DFT results

Within DFT-r2SCAN, an ultrathin sheet of B3InN2P2 (remark: doubtful) is found to have an electron affinity (EA) of 3.85 eV. HfS4Sn (P-3m1) was studied in MGGAC, where its effective mass of electrons equals 0.69 m₀. TiSi2 (P6422) was studied in HSE12s, where its electronic density of states near the Fermi level (within about 0.2 eV) equals 0.307 states/eV per atom. AlO8RbSe2 (P-3m1) was studied in DFT-r2SCAN, where its calculated Eg (direct) equals 3.787 eV.